r²SCAN + SOC predicts that ordered Sc₂Se₀.₅S₂.₅ (C2/m) (remark: The undoped crystal's own electrons and holes change the coefficient by 10 μV/K or more up to 10¹⁹ per cm³ at 600 K and up to 10²⁰ at 900 K, and the second set's often at heavier doping and lower temperature too. Those values, of which some even have their sign reversed, hang on the gap, and on giving electrons and holes the same relaxation time. r2SCAN usually makes a gap too narrow. HSE06 gives these bands a gap of 0.95 eV) has a undoped conductivity over relaxation time (best conducting, 300 K) of 0.0016 ×10¹⁸ per Ω m s, a undoped conductivity over relaxation time (best conducting, 600 K) of 0.22 ×10¹⁸ per Ω m s, a undoped conductivity over relaxation time (best conducting, 900 K) of 1.5 ×10¹⁸ per Ω m s, a undoped conductivity over relaxation time (second, 300 K) of 0.0015 ×10¹⁸ per Ω m s, a undoped conductivity over relaxation time (second, 600 K) of 0.22 ×10¹⁸ per Ω m s and a undoped conductivity over relaxation time (second, 900 K) of 1.4 ×10¹⁸ per Ω m s. r²SCAN + SOC gives zinc-blende GaAs (F-43m) (remark: The undoped crystal's own electrons and holes change the coefficient by 10 μV/K or more up to 10¹⁸ per cm³ at 900 K, and the second set's often at heavier doping and lower temperature too. Those values hang on the gap, and on giving electrons and holes the same relaxation time. r2SCAN usually makes a gap too narrow. HSE06 gives these bands a gap of 1.26 eV) a undoped conductivity over relaxation time (600 K) of 0.00077 ×10¹⁸ per Ω m s and a undoped conductivity over relaxation time (900 K) of 0.023 ×10¹⁸ per Ω m s. r²SCAN + SOC gives Fe₃Al₂Si₄ (Cmcm) (remark: The undoped crystal's own electrons and holes change the coefficient by 10 μV/K or more up to 10²¹ per cm³ at 300 K, up to 10²¹ at 600 K and up to 10²¹ at 900 K, and the second set's often at heavier doping and lower temperature too. Those values hang on the overlap, and on giving electrons and holes the same relaxation time) a undoped conductivity over relaxation time (a, 300 K) of 580 ×10¹⁸ per Ω m s, a undoped conductivity over relaxation time (a, 600 K) of 580 ×10¹⁸ per Ω m s, a undoped conductivity over relaxation time (a, 900 K) of 570 ×10¹⁸ per Ω m s, a undoped conductivity over relaxation time (b, 300 K) of 22 ×10¹⁸ per Ω m s, a undoped conductivity over relaxation time (b, 600 K) of 23 ×10¹⁸ per Ω m s and a undoped conductivity over relaxation time (b, 900 K) of 25 ×10¹⁸ per Ω m s. r²SCAN + SOC predicts that Ca₃GaAs₃ (Pnma) (remark: The undoped crystal's own electrons and holes change the coefficient by 10 μV/K or more up to 10¹⁹ per cm³ at 900 K, and the second set's often at heavier doping and lower temperature too. Those values hang on the gap, and on giving electrons and holes the same relaxation time. r2SCAN usually makes a gap too narrow. HSE06 gives these bands a gap of 0.95 eV) has a undoped conductivity over relaxation time (600 K) of 0.0069 ×10¹⁸ per Ω m s and a undoped conductivity over relaxation time (900 K) of 0.12 ×10¹⁸ per Ω m s. HSE06 + SOC predicts that SbS₂ (C2/m) has a undoped conductivity over relaxation time (best conducting, 900 K) of 0.00062 ×10¹⁸ per Ω m s, a undoped conductivity over relaxation time (second, 900 K) of 0.00039 ×10¹⁸ per Ω m s and a undoped conductivity over relaxation time (third, 900 K) of 5.6e-05 ×10¹⁸ per Ω m s. r²SCAN + SOC predicts that Ba₂Ca₂BiPO (I4mm) (remark: The undoped crystal's own electrons and holes change the coefficient by 10 μV/K or more up to 10¹⁸ per cm³ at 300 K, up to 10¹⁹ at 600 K and up to 10¹⁹ at 900 K, and the second set's often at heavier doping and lower temperature too. Those values hang on the gap, and on giving electrons and holes the same relaxation time. r2SCAN usually makes a gap too narrow. HSE06 gives these bands a gap of 0.37 eV) has a undoped conductivity over relaxation time (a, 300 K) of 0.044 ×10¹⁸ per Ω m s, a undoped conductivity over relaxation time (a, 600 K) of 0.70 ×10¹⁸ per Ω m s, a undoped conductivity over relaxation time (a, 900 K) of 2.2 ×10¹⁸ per Ω m s, a undoped conductivity over relaxation time (c, 300 K) of 0.0028 ×10¹⁸ per Ω m s, a undoped conductivity over relaxation time (c, 600 K) of 0.041 ×10¹⁸ per Ω m s and a undoped conductivity over relaxation time (c, 900 K) of 0.10 ×10¹⁸ per Ω m s. r²SCAN + SOC predicts that PdP₂ (C2/c) (remark: The undoped crystal's own electrons and holes change the coefficient by 10 μV/K or more up to 10¹⁸ per cm³ at 600 K and up to 10¹⁹ at 900 K, and the second set's often at heavier doping and lower temperature too. Those values, of which some even have their sign reversed, hang on the gap, and on giving electrons and holes the same relaxation time. r2SCAN usually makes a gap too narrow. HSE06 gives these bands a gap of 0.99 eV) has a undoped conductivity over relaxation time (third, 300 K) of 4.5e-05 ×10¹⁸ per Ω m s, a undoped conductivity over relaxation time (third, 600 K) of 0.031 ×10¹⁸ per Ω m s and a undoped conductivity over relaxation time (third, 900 K) of 0.42 ×10¹⁸ per Ω m s. r²SCAN + SOC gives ordered W₀.₅Mo₀.₅S₂ (Amm2) (remark: The undoped crystal's own electrons and holes change the coefficient by 10 μV/K or more up to 10¹⁸ per cm³ at 900 K, and the second set's often at heavier doping and lower temperature too. Those values hang on the gap, and on giving electrons and holes the same relaxation time. r2SCAN usually makes a gap too narrow. HSE06 gives these bands a gap of 1.49 eV) a undoped conductivity over relaxation time (600 K) of 0.00020 ×10¹⁸ per Ω m s and a undoped conductivity over relaxation time (900 K) of 0.013 ×10¹⁸ per Ω m s. HSE06 + SOC gives GeP3 (R-3m) a undoped conductivity over relaxation time (a, 300 K) of 330 ×10¹⁸ per Ω m s, a undoped conductivity over relaxation time (a, 600 K) of 330 ×10¹⁸ per Ω m s, a undoped conductivity over relaxation time (a, 900 K) of 330 ×10¹⁸ per Ω m s, a undoped conductivity over relaxation time (c, 300 K) of 590 ×10¹⁸ per Ω m s, a undoped conductivity over relaxation time (c, 600 K) of 580 ×10¹⁸ per Ω m s and a undoped conductivity over relaxation time (c, 900 K) of 580 ×10¹⁸ per Ω m s. r²SCAN + SOC predicts that Ba₃NF₃ (P2₁/m) (remark: The undoped crystal's own electrons and holes change the coefficient by 10 μV/K or more up to 10¹⁸ per cm³ at 900 K, and the second set's often at heavier doping and lower temperature too. Those values hang on the gap, and on giving electrons and holes the same relaxation time. r2SCAN usually makes a gap too narrow. HSE06 gives these bands a gap of 2.27 eV) has a undoped conductivity over relaxation time (900 K) of 0.0012 ×10¹⁸ per Ω m s. r²SCAN + SOC gives HfZr₂Pt₄Sb₄ (I4̄2m) (remark: The undoped crystal's own electrons and holes change the coefficient by 10 μV/K or more up to 10¹⁸ per cm³ at 900 K, and the second set's often at heavier doping and lower temperature too. Those values hang on the gap, and on giving electrons and holes the same relaxation time. HSE06 gives these bands a gap of 1.15 eV) a undoped conductivity over relaxation time (a, 600 K) of 0.00062 ×10¹⁸ per Ω m s, a undoped conductivity over relaxation time (a, 900 K) of 0.025 ×10¹⁸ per Ω m s, a undoped conductivity over relaxation time (c, 600 K) of 0.00034 ×10¹⁸ per Ω m s and a undoped conductivity over relaxation time (c, 900 K) of 0.017 ×10¹⁸ per Ω m s. r²SCAN + SOC gives Sr₂Bi₂O₂Te₃ (C2/m) (remark: The undoped crystal's own electrons and holes change the coefficient by 10 μV/K or more up to 10¹⁹ per cm³ at 900 K, and the second set's often at heavier doping and lower temperature too. Those values hang on the gap, and on giving electrons and holes the same relaxation time. r2SCAN usually makes a gap too narrow. HSE06 gives these bands a gap of 0.84 eV) a undoped conductivity over relaxation time (600 K) of 0.0096 ×10¹⁸ per Ω m s and a undoped conductivity over relaxation time (900 K) of 0.20 ×10¹⁸ per Ω m s. HSE06 + SOC gives CdIn₂Se₄ (I4̄2m) a undoped conductivity over relaxation time (900 K) of 0.00028 ×10¹⁸ per Ω m s. HSE06 + SOC gives CaBi₂O₄ (Imma) a undoped conductivity over relaxation time (900 K) of 5.3e-05 ×10¹⁸ per Ω m s. r²SCAN + SOC gives AgBiS₂ (R3̄m) (remark: The undoped crystal's own electrons and holes change the coefficient by 10 μV/K or more up to 10¹⁹ per cm³ at 600 K and up to 10²⁰ at 900 K, and the second set's often at heavier doping and lower temperature too. Those values hang on the gap, and on giving electrons and holes the same relaxation time. r2SCAN usually makes a gap too narrow. HSE06 gives these bands a gap of 0.67 eV) a undoped conductivity over relaxation time (300 K) of 0.0026 ×10¹⁸ per Ω m s, a undoped conductivity over relaxation time (600 K) of 0.31 ×10¹⁸ per Ω m s and a undoped conductivity over relaxation time (900 K) of 2.0 ×10¹⁸ per Ω m s. r²SCAN + SOC gives defect chalcopyrite ZnIn₂Te₄ a undoped conductivity over relaxation time (a, 600 K) of 5.8e-05 ×10¹⁸ per Ω m s, a undoped conductivity over relaxation time (a, 900 K) of 0.0052 ×10¹⁸ per Ω m s, a undoped conductivity over relaxation time (c, 600 K) of 4.2e-05 ×10¹⁸ per Ω m s and a undoped conductivity over relaxation time (c, 900 K) of 0.0035 ×10¹⁸ per Ω m s.